First-principles data

Task: estimate the r2SCAN result for A7 Sb.
Answer: lattice constant a 4.339 Å, lattice constant c 11.68 Å, density 6.373 g/cm³, mean distance to the nearest neighbour 2.920 Å and mean distance from Sb to its 3 nearest neighbours 2.920 Å
As measured, it has a = 4.307, c = 11.273 Å (A7, 299 K) and a density of 6.691 g/cm³ (at STP).